{"formula": "amorphous In-Ga-Zn-O (In:Ga:Zn = 1:2:1)", "case": "O atom (bonded to 1 In and 2 Ga; 2.87 Å from the defect) at an O vacancy holding one H (charge +1; as H on metal; the missing O was bonded to 2 Ga and 1 Zn; nearest metals Ga at 1.7 Å, Zn at 2.2 Å, Ga at 2.9 Å, Ga at 3.0 Å and Zn at 3.3 Å)", "xc": "HSE06 on r2SCAN geometries", "remark": "such values missed their lab check; a learned potential made the glass; includes a lasting rearrangement of the glass", "quadrupole coupling C_Q of ¹⁷O [MHz]": 5.12}
{"formula": "amorphous In-Ga oxide (In:Ga = 3:1)", "case": "O atom (bonded to 2 In and 2 Ga; 3.63 Å from the defect) at interstitial H (charge +1; as a hydroxyl; nearest metals Ga at 2.5 Å, In at 2.5 Å, In at 2.6 Å, In at 2.6 Å and In at 3.1 Å)", "xc": "HSE06 on r2SCAN geometries", "remark": "such values missed their lab check; a learned potential made the glass", "quadrupole coupling C_Q of ¹⁷O [MHz]": 3.15}
{"formula": "amorphous Ga-Zn oxide (Ga:Zn = 1:2)", "case": "O atom (bonded to 1 Ga and 2 Zn at 1.87 to 1.96 Å), defect-free, quenched sample 5", "xc": "r2SCAN with semicore states", "remark": "such values missed their lab check; a learned potential made the glass", "quadrupole coupling C_Q of ¹⁷O [MHz]": 3.57}
{"formula": "In-Ga-O in the amorphous phase (In:Ga at. ratio 1:5)", "case": "O atom (bonded to 1 In and 2 Ga; 3.37 Å from the defect) at an O vacancy holding two H (charge 0; as two H on metals; the missing O was bonded to 3 Ga; nearest metals Ga at 2.0 Å, Ga at 2.1 Å, Ga at 2.5 Å, Ga at 3.4 Å and In at 3.5 Å)", "xc": "HSE06 on r2SCAN geometries", "remark": "such values missed their lab check; a learned potential made the glass", "quadrupole coupling C_Q of ¹⁷O [MHz]": 6.14}
{"formula": "amorphous In-Ga-Zn-O (In:Ga:Zn = 1:3:2)", "case": "O atom (bonded to 1 Ga and 3 Zn; 3.68 Å from the defect) at interstitial H (charge -1; as a hydroxyl; nearest metals Zn at 2.3 Å, Zn at 2.4 Å, Ga at 2.6 Å, In at 2.6 Å and In at 3.0 Å)", "xc": "HSE06 on r2SCAN geometries", "remark": "such values missed their lab check; a learned potential made the glass; metals trap two of the electrons, and in HSE06 such forms are almost never as stable as charge +1", "quadrupole coupling C_Q of ¹⁷O [MHz]": -2.98}
{"formula": "In-Zn-O in the amorphous phase (In:Zn at. ratio 1:1)", "case": "O atom (bonded to 2 In and 1 Zn; 2.58 Å from the defect) at interstitial H (charge -1; as a hydroxyl; nearest metals Zn at 2.6 Å, Zn at 2.6 Å, In at 2.7 Å, In at 2.7 Å and Zn at 3.0 Å)", "xc": "LAK on r2SCAN geometries", "remark": "such values missed their lab check; a learned potential made the glass; it may ionize in a larger cell; metals trap two of the electrons, and in HSE06 such forms are almost never as stable as charge +1; includes a lasting rearrangement of the glass", "quadrupole coupling C_Q of ¹⁷O [MHz]": -3.12}
{"formula": "amorphous In-Ga-Zn-O (In:Ga:Zn = 1:4:1)", "case": "O atom (bonded to 3 Ga and 1 Zn; to 3 Ga without the defect; 3.30 Å from the defect) at interstitial H (charge +1; as a hydroxyl; nearest metals Ga at 2.4 Å, Zn at 2.5 Å, Ga at 3.1 Å, Ga at 3.2 Å and Ga at 3.3 Å)", "xc": "HSE06 on r2SCAN geometries", "remark": "such values missed their lab check; a learned potential made the glass; includes a lasting rearrangement of the glass", "quadrupole coupling C_Q of ¹⁷O [MHz]": 3.89}
{"formula": "amorphous In-Ga-Zn oxide (In:Ga:Zn = 2:1:3)", "case": "O atom (bonded to 1 Ga and 3 Zn at 1.85 to 2.06 Å), defect-free, quenched sample 3", "xc": "r2SCAN with semicore states", "remark": "such values missed their lab check; a learned potential made the glass", "quadrupole coupling C_Q of ¹⁷O [MHz]": -2.88}
{"formula": "amorphous form of Ga2O3", "case": "O atom (bonded to 3 Ga; 3.29 Å from the defect) at interstitial H (charge +1; as a hydroxyl; nearest metals Ga at 2.4 Å, Ga at 2.4 Å, Ga at 2.6 Å, Ga at 2.7 Å and Ga at 3.4 Å)", "xc": "DFT-r2SCAN", "remark": "such values missed their lab check; a learned potential made the glass", "quadrupole coupling C_Q of ¹⁷O [MHz]": 3.25, "field-gradient asymmetry η": 0.15}
{"formula": "amorphous In-Ga-Zn-O (In:Ga:Zn = 2:1:2)", "case": "O atom (bonded to 1 In, 1 Ga and 2 Zn; to 1 Ga and 2 Zn without the defect; 3.94 Å from the defect) at interstitial H (charge -1; as H on metal; nearest metals Zn at 1.7 Å, Ga at 2.0 Å, Zn at 2.0 Å, Ga at 3.1 Å and Zn at 3.2 Å)", "xc": "DFT-r2SCAN", "remark": "such values missed their lab check; a learned potential made the glass; usually not the lowest form at this charge", "quadrupole coupling C_Q of ¹⁷O [MHz]": 1.67, "field-gradient asymmetry η": 0.43}
{"formula": "amorphous In-Ga-Zn oxide (In:Ga:Zn = 2:3:1)", "case": "O atom (bonded to 1 In, 1 Ga and 1 Zn at 1.84 to 2.06 Å), defect-free, quenched sample 8", "xc": "r2SCAN with semicore states", "remark": "such values missed their lab check; a learned potential made the glass", "quadrupole coupling C_Q of ¹⁷O [MHz]": 5.62}
{"formula": "In-Ga-O in the amorphous phase (In:Ga at. ratio 1:1)", "case": "O atom (bonded to 2 In and 1 Ga; 2.61 Å from the defect) at interstitial H (charge -1; as H on metal; nearest metals Ga at 1.5 Å, In at 2.0 Å, In at 2.8 Å, Ga at 3.1 Å and In at 3.5 Å)", "xc": "DFT-r2SCAN", "remark": "such values missed their lab check; a learned potential made the glass; usually not the lowest form at this charge", "quadrupole coupling C_Q of ¹⁷O [MHz]": 4.38, "field-gradient asymmetry η": 0.79}
{"formula": "amorphous In-Ga-Zn-O (In:Ga:Zn = 3:2:1)", "case": "O atom (bonded to 1 In and 2 Ga; 2.89 Å from the defect) at an O vacancy (charge +2; the missing O was bonded to 4 In; nearest metals In at 2.3 Å, In at 2.4 Å, In at 2.6 Å, In at 2.7 Å and Ga at 3.3 Å)", "xc": "HSE06 on r2SCAN geometries", "remark": "such values missed their lab check; a learned potential made the glass; the structure isn't a minimum in HSE06", "quadrupole coupling C_Q of ¹⁷O [MHz]": 5.91}
{"formula": "In-Ga-O in the amorphous phase (In:Ga at. ratio 1:2)", "case": "O atom (bonded to 4 Ga; 2.77 Å from the defect) at an O vacancy holding one H (charge +1; as H on metal; the missing O was bonded to 1 In and 2 Ga; nearest metals Ga at 1.8 Å, Ga at 1.9 Å, In at 2.1 Å, Ga at 3.0 Å and Ga at 3.3 Å)", "xc": "HSE06 on r2SCAN geometries", "remark": "such values missed their lab check; a learned potential made the glass", "quadrupole coupling C_Q of ¹⁷O [MHz]": -3.05}
{"formula": "a-InGaZnO4 (cooling rate 270 K/ps)", "case": "O atom (bonded to 2 Ga and 1 Zn; 2.64 Å from the defect) at an O vacancy with one H 2.1 Å away (charge -1; as H on metal; the missing O was bonded to 1 Ga and 3 Zn; the metals nearest to the vacant site are Ga at 1.7 Å, Zn at 1.8 Å, Zn at 2.0 Å, Zn at 2.6 Å and Zn at 2.7 Å)", "xc": "DFT-r2SCAN", "remark": "such values missed their lab check; a learned potential made the glass; it may ionize in a larger cell; metals trap two of the electrons, and in HSE06 such forms are almost never as stable as charge +1; includes a lasting rearrangement of the glass", "quadrupole coupling C_Q of ¹⁷O [MHz]": -4.50, "field-gradient asymmetry η": 0.71}
{"formula": "amorphous In-Zn oxide (In:Zn = 5:1)", "case": "O atom (bonded to 3 In; to 4 In without the defect; 2.29 Å from the defect) at an O vacancy (charge +2; the missing O was bonded to 4 In; nearest metals In at 2.4 Å, In at 2.4 Å, In at 2.6 Å, In at 2.7 Å and In at 3.6 Å)", "xc": "HSE06 on r2SCAN geometries", "remark": "such values missed their lab check; a learned potential made the glass", "quadrupole coupling C_Q of ¹⁷O [MHz]": 6.19}